TiCr2Sn6 [C222, no. 21] by DFT-PBE (remark: doubtful) => formation energy 0.2 eV per atom
BaSrHf2O6 [Amm2, no. 38] by vdW-DF-cx => formation energy -3.7 eV per atom
HFeS2 [Cmcm, no. 63] by DFT-PBEsol => formation energy -0.3 eV per atom
Cd3S2Se [I-4m2, no. 119] by DFT-PBEsol => formation energy -0.6 eV per atom
GeBi3SbS7 [P3m1, no. 156] by DFT (LDA) (remark: doubtful: it includes the strain energy of another functional's geometry) => formation energy -0.4 eV per atom
NbPtS2Se2 [P-6m2] by DFT-PBEsol (remark: doubtful: it includes the strain energy of another functional's geometry) => formation energy -0.5 eV per atom
BaSrZr2O6 [Amm2, no. 38] by vdW-DF2 (remark: doubtful: it includes the strain energy of another functional's geometry) => formation energy -3.7 eV per atom
Pb2Zn2STe3 [Pm, no. 6] by DFT-PBE (remark: doubtful: it includes the strain energy of another functional's geometry) => formation energy -0.4 eV per atom